Calculated properties

| crystal | space group | case | observed | method | remark | result |
|---|---|---|---|---|---|---|
| tetragonal Rh7AsP3 | I4/mmm | - | - | DFT-PBEsol | - | density ρ 8.96 g/cc; energy relative to the most stable decomposition products 45 meV per atom; density of states at the Fermi energy 0.33 per eV per atom |
| monoclinic OsSbSe | P21/c | - | - | r2SCAN+rVV10 | - | incompressibility 138 GPa |
| orthorhombic Y2NiN (yttrium nickel nitride) | Cmcm | (101) surface, non-spin-polarized | - | DFT-r2SCAN | - | vacuum work function 2.90 eV |
| Ti2Ta2AlC3 MAX phase | - | (0001) surface | - | DFT-r2SCAN | - | specific surface energy 2.63 J/m2 |
| Cd2Zn2Te3Se | C2 | - | - | r2SCAN+rVV10 | - | average volume per atom 29.6 Å^3/atom |
| monoclinic MnTi23O48 (manganese titanium oxide) | Cm | - | - | r2SCAN+U | - | heat of formation -3.23 eV/atom |
| ZnGa2SnN4 | Pc | (210) surface | - | DFT-r2SCAN | - | specific surface energy 1.75 J/m2 |
| Pt2Nb14N13 | P3m1 | - | - | DFT-r2SCAN | - | incompressibility 303 GPa |
| AuScW2N4 | R-3m | (10-14) surface | - | DFT-r2SCAN | - | specific surface energy 1.85 J/m2 |
| cubic FeCoSi2 (iron cobalt silicide) | Fm-3m | (211) surface | - | DFT-r2SCAN | - | Ead (intact H2, r2SCAN) -0.43 eV |
| rhombohedral CaHf3N4 (calcium hafnium nitride) | R-3m | - | - | DFT-r2SCAN | - | heat of formation -1.86 eV/atom |
| tetragonal Ru-Nb-Sn compound Ru2NbSn | I4/mmm | - | - | DFT-r2SCAN | - | incompressibility 233 GPa |
| BaLaRhPd | Pmmn | - | - | r2SCAN+rVV10 | - | heat of formation -0.62 eV/atom |
| cubic Li-Pt-In compound LiPtIn2 | Fm-3m | (210) surface | - | r2SCAN+rVV10 | perhaps lowered by a distortion | specific surface energy 0.99 J/m2 |
| orthorhombic Mn8Fe6Si4Bi5 | Cmmm | - | - | r2SCAN, with faces that a learned potential relaxed and DFT didn't | - | E_form of a 5 nm particle from MLFF-relaxed slabs not re-relaxed in DFT 0.156 eV/atom |
| orthorhombic LaErO3 (lanthanum erbium oxide) | Pnma | - | - | DFT-r2SCAN | - | density ρ 7.90 g/cc; energy relative to the most stable decomposition products 3 meV per atom |
| orthorhombic KSc3In2Se6 (potassium scandium indium selenide) | Cmcm | - | - | DFT-r2SCAN | - | average volume per atom 25.7 Å^3/atom |
| orthorhombic HoErWB6 (holmium erbium tungsten boride) | Pbam | (311) surface | - | r2SCAN+rVV10 | - | specific surface energy 2.62 J/m2 |
| Sr5Pt2Ag2Sb4Cl2 | R-3m | - | - | r2SCAN+rVV10 | - | incompressibility 54 GPa |
| rhombohedral germanium monosulfide | R3m | - | GeS (orthorhombic): band gap 1.6 eV (indirect) | optB86b-vdW | - | calculated VBM–CBM gap 0.42 eV |
| tetragonal Mg2PCl | I-42d | (111) surface | - | DFT-r2SCAN | - | specific surface energy 0.48 J/m2 |
| orthorhombic HgCd2TeSe2 | Cmc21 | - | - | r2SCAN+rVV10 | - | net magnetization 0.00 μ_B/atom |
| hexagonal NaNbSe2 (sodium niobium selenide) | P63/mmc | - | - | DFT-HSE06 | - | calculated smallest direct gap 1.57 eV; bandgap calculated with spin–orbit coupling (SOC) 0.99 eV |
| rhombohedral ScHf2N (scandium hafnium nitride) | R-3m | - | - | DFT-r2SCAN | - | average volume per atom 16.9 Å^3/atom |